First-principles data

Crystal	Space group	Case	experiment	Method	Remark	Result
ScOBr	P4/nmm	-	-	LDA	-	mean electronic dielectric constant ε$_{∞}$ 4.747; mean long-wavelength refractive index 2.179; birefringence Δn (n$_{e}$ − n$_{o}$) -0.335
In$_{2}$YLaS$_{6}$	Pmn2$_{1}$	-	-	r²SCAN	-	mean electronic dielectric constant ε$_{∞}$ 7.307; mean long-wavelength refractive index 2.703
TlRbSe	R3m	-	-	AM05	-	mean electronic dielectric constant ε$_{∞}$ 5.817; mean long-wavelength refractive index 2.412
BeCsCl$_{3}$	C2/m	-	-	r²SCAN	-	mean electronic dielectric constant ε$_{∞}$ 2.498; mean long-wavelength refractive index 1.581
chalcopyrite MgSiAs$_{2}$	-	+3.6% shear strain between [001] and [100]	-	EV93	-	mean electronic dielectric constant ε$_{∞}$ 8.971; mean long-wavelength refractive index 2.995
CdLiRbSeS	C222$_{1}$	-	-	r2SCAN+D4	-	mean electronic dielectric constant ε$_{∞}$ 4.332; mean long-wavelength refractive index 2.081
Zr$_{6}$Sr$_{5}$BaO$_{18}$	P$\bar{6}$m2	-	-	PBEsol	-	mean electronic dielectric constant ε$_{∞}$ 4.477; mean long-wavelength refractive index 2.116; birefringence Δn (n$_{e}$ − n$_{o}$) -0.009
K2CaI4	C2/m	-	-	PBEsol	-	mean electronic dielectric constant ε$_{∞}$ 3.450; mean long-wavelength refractive index 1.857
Al$_{4}$GaAs$_{5}$	R3m	-	-	PBEsol	doubtful	mean electronic dielectric constant ε$_{∞}$ 10.28; lattice thermal conductivity (κ$_{xx}$ + κ$_{yy}$ + κ$_{zz}$)/3 at 300 K 37.70 W/(m K); phonon thermal conductivity perpendicular to the c-axis at 300 K 42.69 W/(m K); c-axis lattice thermal conductivity at 300 K 27.73 W/(m K); directionally averaged lattice thermal conductivity at 300 K without isotope scattering 37.92 W/(m K); mean long-wavelength refractive index 3.206
calcium ferrite-type In$_{2}$SrO$_{4}$	-	-3% biaxial strain in the (010) plane	-	r2SCAN+D3(BJ)	-	mean electronic dielectric constant ε$_{∞}$ 4.176; mean long-wavelength refractive index 2.044
CaO2	C2/c	+3% uniaxial strain along [010], other dimensions held	unstrained CaO2 (tetragonal, I4/mmm): refractive index 1.895 (at 589 nm)	SOGGA11	-	mean electronic dielectric constant ε$_{∞}$ 3.195; mean long-wavelength refractive index 1.787
Cd$_{3}$BeO$_{4}$	I$\bar{4}$2m	-	-	r²SCAN	doubtful	mean electronic dielectric constant ε$_{∞}$ 5.163; mean long-wavelength refractive index 2.272
AgLi$_{4}$Cl$_{5}$	R3m	on the lattice of Li4AgBr5	-	r2SCAN+D3(BJ)	-	mean electronic dielectric constant ε$_{∞}$ 2.404; mean long-wavelength refractive index 1.550; birefringence Δn (n$_{e}$ − n$_{o}$) -0.009
MgPbSn2Te4	P2/m, No. 10	-	-	AK13	doubtful	mean electronic dielectric constant ε$_{∞}$ 20.11; mean long-wavelength refractive index 4.484
SnCdNaKS$_{4}$	I$\bar{4}$	-	-	r2SCAN+D3(BJ)-ATM	-	mean electronic dielectric constant ε$_{∞}$ 4.371; mean long-wavelength refractive index 2.091; birefringence Δn (n$_{e}$ − n$_{o}$) -0.084
CaCl6Na2Pb	R3, No. 146	-	-	PBEsol+D3(BJ)	-	mean electronic dielectric constant ε$_{∞}$ 3.110; mean long-wavelength refractive index 1.764; birefringence Δn (n$_{e}$ − n$_{o}$) -0.006
Li2AgSO4F	P-42m	-	-	PBEsol	-	mean electronic dielectric constant ε$_{∞}$ 2.936; mean long-wavelength refractive index 1.714
SnAg$_{2}$GeBr$_{6}$	R3	-	-	r²SCAN	doubtful: this method may have relaxed the cell to another structure than the given one	mean electronic dielectric constant ε$_{∞}$ 4.312
BaSrC2O6	Pm	-	-	r²SCAN	-	mean electronic dielectric constant ε$_{∞}$ 2.645; mean long-wavelength refractive index 1.627
Ba$_{4}$N$_{2}$FI	R$\bar{3}$m	-	-	r²SCAN	doubtful	mean electronic dielectric constant ε$_{∞}$ 5.193; mean long-wavelength refractive index 2.279
Al$_{2}$Ga$_{4}$AsP$_{5}$	Cm	-	-	r²SCAN	-	mean electronic dielectric constant ε$_{∞}$ 8.787; mean long-wavelength refractive index 2.964
K2Sn2Se5S	P1	-	-	r²SCAN	-	mean electronic dielectric constant ε$_{∞}$ 5.621; mean long-wavelength refractive index 2.371
Zn$_{2}$CdSe$_{3}$	Imm2	at 4 GPa	-	HLE16	-	mean electronic dielectric constant ε$_{∞}$ 5.121; mean long-wavelength refractive index 2.263
Sr$_{2}$CAs$_{2}$BrI	Cm	-	-	PBEsol	doubtful	mean electronic dielectric constant ε$_{∞}$ 6.069; mean long-wavelength refractive index 2.463